DFT results

InEt3 adsorbed on bare wurtzite ZnO(10-10), coverage 0.75 per nm², intact | r2SCAN+rVV10 (remark: partly dissociated, with a bond stretched by over 18%; at best metastable, as a reacted form is lower in r2SCAN+rVV10) | shortest bond from adsorbate In to surface O 2.18 Å | shortest bond from adsorbate C to surface Zn 2.08 Å | largest change in In-C bond length on adsorption 0.415 Å | largest change in C-H bond length on adsorption 0.011 Å